compound	symmetry	system	functional	remark	E_form [eV per atom]	observed
CaBiSbO6	P312	-	DFT (PBEsol)	-	-1.70	-
BaPb4STe4	Immm	-	PET-OMat-S (machine-learned potential)	-	-0.70	-
Co2MoSi3Ti3	Amm2	-	DFT-LDA	doubtful: it includes the strain energy of another functional's geometry	-0.81	-
Ru2CuAl6	C2/m	-	DFT (PBEsol)	-	-0.46	-
AgPdSn2	P-3m1	-	mBEEF	doubtful: it includes the strain energy of another functional's geometry	-0.32	-
Cs2SiH6	P-3m1	-	SCAN	doubtful: it includes the strain energy of another functional's geometry	-0.27	-
SiZr2	P-62m	-	PET-MAD-S 1.6 (machine-learned potential)	-	-0.77	SiZr2 (CuAl2 type, I4/mcm): formation enthalpy -50 kcal/mol (298 K)
Bi3C2NSc9	P-3m1	-	optB88-vdW	doubtful: it includes the strain energy of another functional's geometry	-0.87	-
Sn4Hg2SeS2Te3	Pm	-	DFT-LDA	doubtful: it includes the strain energy of another functional's geometry	-0.26	-
Be2Si2PSbAs2	P1	-	SOGGA11	doubtful: it includes the strain energy of another functional's geometry	-0.16	-
Pd3V2	Cmcm	-	DFT (PBEsol)	-	-0.21	-
Al5Co5Ga	Imm2	-	DFT (r2SCAN)	-	-0.46	-
B2GaLuO6	R-3	-	DFT (PBEsol)	-	-2.66	-
Zr3Ti3Ta2N2	Fmmm	-	DFT (r2SCAN)	-	-0.75	-
ordered Ba0.5Sr0.5	I41/amd	-	r2SCAN-L	doubtful: it includes the strain energy of another functional's geometry	0.00	-
RhS5Sb3Se3	Cm	-	r2SCAN+D3(BJ)	-	-0.33	-
NbWSe4	Pmma	-	r2SCAN+D3(BJ)	-	-0.79	-
Co4Fe2Ni2Pt	C2/m	-	DFT (PBEsol)	-	-0.02	-
PbS2Sn	P21/c	2D form, layer number N = 1	hybrid DFT (HSE06)	doubtful: it includes the strain energy of another functional's geometry	-0.46	-
GeMoZr	Pnma	-	vdW-DF2	doubtful: it includes the strain energy of another functional's geometry	-0.33	-
CN4NbW4	P3m1	-	DFT-LDA	doubtful: it includes the strain energy of another functional's geometry	-0.64	-
ordered Mo0.5W0.5GeSi	Amm2	-	hybrid DFT (HSE06)	doubtful: it includes the strain energy of another functional's geometry	-0.24	-
BaCuPS4	I-4	-	DFT (PBEsol)	-	-0.86	-
I6LaNaTl2	R3	-	rev-vdW-DF2	-	-1.40	-
HIOSr	Pnma	-	mBEEF	doubtful: it includes the strain energy of another functional's geometry	-2.08	-
ordered Hf0.5Zr0.25Ti0.25S2	Pm	2D form, layer number N = 1	r2SCAN+D3(BJ)	-	-1.72	-
BaCoLa2	R3m	-	hybrid DFT (HSE06)	doubtful: it includes the strain energy of another functional's geometry	0.13	-
CrNi5	P4/mmm	-	r2SCAN-L	doubtful: it includes the strain energy of another functional's geometry	0.03	-
AgCaF4	I4/mcm	-	DFT (r2SCAN)	-	-2.77	-
InPRh2	Pmmn	-	DFT (PBEsol)	-	-0.68	-
MoCu	P4/mmm	-	MS1	-	0.24	-
Cs3H2F	Immm	-	r2SCAN+D3(BJ)-ATM	-	-1.16	-